DFT results

Compound & Space group & Theory & Remark & ΔE_mix vs. C2/m Au₈CuSn₂ and C2/m Ag₈CuSn₂ [meV/atom] \\
\hline
Ag₅Au₃CuSn₂ & Cm & PET-OMat-S (machine-learned potential) & doubtful: the cell and its end members may not have kept one structure & 10.56 \\
AgAu₇CuSn₂ & Cm & SG4 & doubtful: it includes the strain energy of another functional's geometry & -8.094 \\